- amorphous phase of GeSe2, reaction Se-Se + HCl → Se-Cl + H-Se of one molecule with one Se-Se bond, at one 2.35 Å bond picked as typical, with the attacked Se bonded to 1 Se and 1 Ge, and the leaving Se to 1 Se and 1 Ge at an angle of 99° to the bond: r2SCAN on r2SCAN+rVV10 geometries (remark: barely checked against measurements; a learned potential made the glass; other bonds change too; probably about 0.2 eV too low, to judge by coupled cluster on molecules) ΔE‡ (relative to the separated gas molecule and glass) 1.47 eV, activation energy relative to the molecule's lowest-energy state next to the bond 1.70 eV
- beta-Ga2O3 (C2/m), indium-vacancy pair (In_{Ga}–V_{Ga}), charge -1, spin 1, on the Ga site with 4 O at a mean 1.84 Å and the Ga site with 6 O at a mean 2.00 Å, about Cs symmetry, nucleus: O with 2 Ga at 1.97 to 1.98 Å, 7.45 Å from the atom with the most spin: PBEsol on HSE06 geometries Fermi contact hyperfine coupling a_iso of ¹⁷O -13.5 MHz, electron–nuclear dipolar coupling constant T for ¹⁷O (A∥ = A_iso + 2T) -54.1 MHz, oxygen-17 quadrupole coupling constant (QCC) -10.6 MHz, Voronoi atomic spin population ρ 0.749 electrons
- (101) face of α-cristobalite (SiO2) bearing 4.9 single silanols (≡Si–OH) per square nanometre, reaction O-H* + SiHMe(OEt)2 → O-SiHMe(OEt)* + EtOH (first ligand exchange), 1.63 nm² cell: r2SCAN+rVV10 slab HOMO energy vs. vacuum after reaction (any gas-phase product removed) -7.10 eV, post-reaction slab LUMO (vs. vacuum, any volatile product removed) -1.06 eV, difference in surface-normal dipole per cell, reacted surface without any gaseous product minus the step's starting surface (positive towards the vacuum) 0.48 e Å
- originally bare wurtzite ZnO(10-10) on which O has been replaced by 2 Cl at 4.5 per nm², recoil ejection of ZnCl from the surface, kick along the outward normal to the group ZnCl as a whole with ligands that it shared with its neighbours, which has 1 Zn-O, 2 Zn-Cl and 1 Cl-Zn bonds to the surface and whose Zn lies 1.23 Å below the highest atom, 1.34 nm² cell at 0 K, one trajectory after a recoil of 9.182 eV, the departing fragment being the kicked atoms with any ligands that hung on them, less any that have broken away: r2SCAN molecular dynamics (remark: may be off, as the trajectory didn't conserve energy well) rise of the departing fragment at 108.59 fs 3.55 angstrom, rise of the departing fragment at 135.1 fs 4.01 angstrom, rise of the departing fragment at 186.58 fs 4.52 angstrom, rise of the departing fragment at 240.42 fs 5.03 angstrom, rise of the departing fragment at 303.41 fs 5.51 angstrom
- HN(CH3)2 adsorbed on the (010) surface of NiSi with mixed Ni/Si termination (lattice parameters b < a < c): optB88-vdW//rev-vdW-DF2 (remark: the same calculation in rev-vdW-DF2 missed its lab check on binding energies) adsorption free energy in the harmonic approximation at 200 °C and 10 Pa -0.12 eV, adsorption free energy in the harmonic approximation at 300 °C and 10 Pa 0.14 eV, adsorption free energy in the harmonic approximation at 400 °C and 10 Pa 0.40 eV
- non-crystalline In–Ga–Zn oxide with [In]:[Ga]:[Zn] = 1:3:2, O atom (of a hydroxyl; neighbours Ga at 1.88 Å (which has 5 O), Zn at 1.96 Å (4 O); H at 1.002 Å; 1.0 Å from the defect) at interstitial H (charge +1; as a hydroxyl; nearest metals Zn at 2.3 Å, Ga at 2.3 Å, Zn at 2.8 Å, Ga at 2.9 Å and Ga at 3.0 Å): HSE06 on r2SCAN geometries (remark: such values missed their lab check; a learned potential made the glass; includes a lasting rearrangement of the glass; the sign means little, as η is near 1) ¹⁷O quadrupolar coupling constant C_Q 5.51 MHz, EFG asymmetry parameter η 0.76
- bare β-Mo2N(001), ordered monolayer of the phosphonic acid C12H27O3P (R-PO(OH)2 → RPO3H* + ½ H2, R = dodecyl), 3.69 molecules per nm², 2 per cell: optB88-vdW on rev-vdW-DF2 geometries (remark: not checked against measurements; r2SCAN+rVV10's magnetism here may be an artefact; noisy by about 0.05 eV) work function of the unfunctionalized surface 4.15 eV
- ordered Hf0.5Zr0.5O2 (Pc), gallium-hydrogen pair (Ga_{Hf}–H_{i}), polar orthorhombic phase, Hf and Zr in alternate (001) planes, charge -1, spin 1/2, about C1 symmetry, nucleus: O with 1 Ga at 1.99 Å, 2 Zr at 2.17 to 2.21 Å and 1 Hf at 2.23 Å, 1.99 Å from the atom with the most spin: HSE06 (remark: this charge is never the stable one; the sign means little, as η is near 1) oxygen-17 quadrupole coupling constant (QCC) -1.42 MHz, EFG asymmetry parameter η 0.99